DFT results

arsenic monosulfide (space group P21/c) by HSE06+D3 → magnetization M 0.00 μB/atom
ReWSi2 (space group P-6m2) by r2SCAN → magnetization M 0.00 μB/atom
thionyl difluoride (space group Cm) by HSE06+D3 → magnetization M 0.00 μB/atom
WVAgO6 (space group Cc) by r2SCAN → magnetization M 0.00 μB/atom
ZnAs2 (space group I4122) by HSE06 → magnetization M 0.00 μB/atom
Mg5Tl2Ga (space group I4/mcm) by r2SCAN → magnetization M 0.00 μB/atom
CdAl2O4 (space group Pnma) by r2SCAN → magnetization M 0.00 μB/atom
ordered In0.25Ga0.5Al0.25S (space group P3m1) by r2SCAN → magnetization M 0.00 μB/atom